Computed values

1. tetragonal BiGa₂Se₄ (space group P4/nnc): HSE06 with spin-orbit coupling where it matters, averaged at 300 K, over all directions mean hole mass in HSE06 1.36 mₑ
2. trigonal MgCd₂O₃ (space group P3̄m1), carriers: holes: HSE06 with spin-orbit coupling where it matters, averaged at 300 K, over all directions mean hole mass in HSE06 1.13 mₑ
3. rhombohedral sodium yttrium sulfide (NaYS₂) (space group R3̄m): HSE06 with spin-orbit coupling where it matters, averaged at 300 K, over all directions mean hole mass in HSE06 1.18 mₑ
4. tetragonal AgGaSnS₄ (space group I4̄): HSE06 with spin-orbit coupling where it matters, averaged at 300 K, over all directions mean hole mass in HSE06 1.98 mₑ